Simulation summary

We ran scalar-relativistic MP2 on an isolated pair of neutral Lu atoms (lowest electronic state found, relative to the separate atoms) (remark: not checked against measurements) and found that its interatomic potential energy U(r) at r = 2.4 Å is 0.002 eV and its interatomic potential energy U(r) at r = 2.6 Å is -0.865 eV.